Simulation summary

Mn2Ga2Si (P-3m1) by GGA-PBEsol → polycrystalline shear wave velocity 3.085 km s⁻¹, θD from the mean sound velocity 427.8 K
tantalum vanadium oxide (TaV3O10) (P1, triclinic) by CHGNet 0.3.0 (machine-learned potential) → polycrystalline shear wave velocity 2.645 km s⁻¹, θD from the mean sound velocity 388.9 K
K2 S1 Sr2 Te2 (Immm, orthorhombic) by GGA-PBEsol → polycrystalline shear wave velocity 1.657 km s⁻¹, θD from the mean sound velocity 168.3 K
In4 Mg1 Mn1 S5 Se3 (Cm, monoclinic) by PET-OMat-S (machine-learned potential) → polycrystalline shear wave velocity 2.136 km s⁻¹, θD from the mean sound velocity 246.9 K
beryllium zinc magnesium sulfide (BeZnMg6S8) (Amm2, orthorhombic) by PET-OMat-S+D3(BJ) (machine-learned potential) → polycrystalline shear wave velocity 3.107 km s⁻¹, θD from the mean sound velocity 378.4 K
cesium rubidium chromium selenide (CsRb2Cr3Se6) (Cm, monoclinic) by r²SCAN → polycrystalline shear wave velocity 2.381 km s⁻¹, θD from the mean sound velocity 267.5 K
Ag1 Hg2 In1 S3 Se1 (Cm, monoclinic) by PET-MAD-S 1.6 (machine-learned potential) → polycrystalline shear wave velocity 1.408 km s⁻¹, θD from the mean sound velocity 159.5 K
Cd4 S5 Se3 Sn2 (Pm, monoclinic) by PET-MAD-S 1.6 (machine-learned potential) → polycrystalline shear wave velocity 1.679 km s⁻¹, θD from the mean sound velocity 184.2 K
cesium copper silver oxide (Cs4Cu3AgO4) (Fmm2, orthorhombic) by GGA-PBEsol → polycrystalline shear wave velocity 1.341 km s⁻¹, θD from the mean sound velocity 154.8 K
CoNiAgAl3 (I4/mmm) by HSE → polycrystalline shear wave velocity 2.397 km s⁻¹, θD from the mean sound velocity 341.4 K
Ni3PtAg5 intermetallic (Imm2, orthorhombic) by EAM (force field) → polycrystalline shear wave velocity 1.927 km s⁻¹, θD from the mean sound velocity 261.8 K
Cd1 Cu6 La4 Sn8 Zn1 (I-42m, tetragonal) by PET-MAD-S 1.6 (machine-learned potential) → polycrystalline shear wave velocity 1.724 km s⁻¹, θD from the mean sound velocity 206.1 K